Calculated properties

formula	case	functional	DOS within ~0.2 eV of E_F [states/eV per atom]	Fermi-surface average of v_F [10⁵ m/s]
γ-AlTi	on the lattice of TiGa	DFT (LDA)	0.908	3.651